Simulation summary

1. tetragonal Ti₅AlI₂ (space group I4/mmm), -3% [001] uniaxial strain, lateral dimensions fixed: LDA theoretical bandgap 0.00 eV
2. CoNiGeSi (space group Pmm2), +2.4% biaxial strain in the (010) plane, other dimensions held: WC theoretical bandgap 0.00 eV
3. orthorhombic SnTe₅ (space group Cmcm): HSE06 theoretical bandgap 0.00 eV
4. wurtzite ZnSe (space group P6₃mc), (101̄0)-plane biaxial strain: -2.4%: GGA-PBE theoretical bandgap 1.24 eV; vs lab value: unstrained ZnSe (wurtzite, P63mc): band gap 2.8 eV
5. rhombohedral Sc₂O₃ (space group R3̄c), +2% [0001] uniaxial strain, lateral dimensions fixed: HSE06 theoretical bandgap 6.06 eV; vs lab value: unstrained Sc2O3 (cubic, Ia-3): band gap 6.0 eV
6. SiAl2 (space group P-3m1): SCAN theoretical bandgap 0.00 eV
7. Zn2Mn3O8 (space group C2/m): r²SCAN theoretical bandgap 1.75 eV
8. tetragonal Au₂TiMoO₆ (space group P4/mmm), at the lattice parameters of Ag₂TiMoO₆: r²SCAN theoretical bandgap 0.00 eV
9. cubic CrIn₂O₄ (space group Fd3̄m): r²SCAN (remark: not the ground state) theoretical bandgap 0.00 eV
10. rhombohedral Mn₄O₃S₃ (space group R32), (0001)-plane biaxial strain: +1.5%: HSEsol (remark: doubtful: the step to a band edge, which was taken from another method's bands, may not hold here) theoretical bandgap 0.67 eV
11. orthorhombic Ga₂AlP₃ (space group Imm2): PBE0@PBE theoretical bandgap 2.84 eV
12. Li5PS4Cl2 (space group Amm2), -0.75% uniaxial strain along [010]: GW (G₀W₀@PBE) theoretical bandgap 4.66 eV
13. orthorhombic Ga₃P₂As (space group Imm2), at the lattice parameters of In₃P₂As: LDA theoretical bandgap 0.00 eV
14. orthorhombic La₂YAl₃O₉ (space group Cmmm), at a pressure of 3 GPa: GGA-PBE theoretical bandgap 3.19 eV
15. monoclinic TiW₃ (space group C2/m), +2% [010] uniaxial strain, lateral dimensions fixed: r²SCAN theoretical bandgap 0.00 eV
16. orthorhombic ordered Sn₀.₂₅Ge₀.₇₅Se (space group Cmmm): r²SCAN theoretical bandgap 0.00 eV